Simulation summary

gas-phase dissociative electron attachment e⁻ + PMe2(SiMe3) → PMe(SiMe3)⁻ + CH3 | ωB97M-V//ωB97X-D3(BJ) (remark: not checked against measurements) | thermochemical onset at 0 K 1.73 eV
gas-phase ion-pair formation e⁻ + LaCl2(OtBu) → LaCl2⁺ + OtBu⁻ + e⁻ | ωB97M-V//ωB97X-D3(BJ) (remark: not checked against measurements) | thermochemical onset at 0 K 9.24 eV
gas-phase dissociative ionization e⁻ + PMe2(SiMe3) → PMe(SiMe3)⁺ (rearranged) + CH3 + 2 e⁻ | r2SCAN-D4//ωB97X-D3(BJ) (remark: not checked against measurements) | thermochemical onset at 0 K 9.79 eV
gas-phase ion-pair formation e⁻ + GeCl2(NMe2)2 → GeCl2(NMe2)⁻ + NMe2⁺ (rearranged) + e⁻ | PBE0-D3(BJ)//ωB97X-D3(BJ) (remark: not checked against measurements) | thermochemical onset at 0 K 5.80 eV
gas-phase dissociative ionization e⁻ + CrO2H(NMe2) → Cr(O)H(NMe2) + O⁺ + 2 e⁻ | CCSD(T)//ωB97X-D3(BJ) (remark: not checked against measurements; some of this molecule's thresholds have a large triples correction) | thermochemical onset at 0 K 19.35 eV
dissociative attachment of a free electron to Nb(CF3)Cl4 (gas phase, products Nb(CF3)Cl3⁻ and Cl) | B2GP-PLYP-D3(BJ)//ωB97X-D3(BJ) (remark: not checked against measurements) | thermochemical onset at 0 K 0.38 eV
dissociative attachment process e + TaCl5(OH2) → Cl⁻ + TaCl4(OH2) in the gas phase | CCSD(T)//ωB97X-D3(BJ) (remark: not checked against measurements) | thermochemical onset at 0 K 0.14 eV
gas-phase dissociative electron attachment e⁻ + YCp2Br → YCpBr⁻ + Cp | PBE0-D3(BJ)//ωB97X-D3(BJ) (remark: not checked against measurements) | thermochemical onset at 0 K 3.63 eV
gas-phase dissociative ionization e⁻ + B(iPr)3 → B(iPr)2⁺ + iPr + 2 e⁻ | B2GP-PLYP-D3(BJ)//ωB97X-D3(BJ) (remark: not checked against measurements) | thermochemical onset at 0 K 9.66 eV
gas-phase dissociative electron attachment e⁻ + RuH(iPr-amd)(CO)2 → RuH(CO)2 + iPr-amd⁻, iPr-amd: N,N'-diisopropylacetamidinato | ωB97M-V//ωB97X-D3(BJ) (remark: not checked against measurements) | thermochemical onset at 0 K 2.25 eV
gas-phase dissociative ionization e⁻ + InCl(NEt2) → In(NEt2)⁺ + Cl + 2 e⁻ | CCSD(T)//ωB97X-D3(BJ) (remark: not checked against measurements) | thermochemical onset at 0 K 9.17 eV
the gas-phase dissociative electron attachment e⁻ + P(NEt2)2(OH) → P(NEt2)(OH) + NEt2⁻ | ωB97M-V//ωB97X-D3(BJ) (remark: not checked against measurements) | thermochemical onset at 0 K 2.40 eV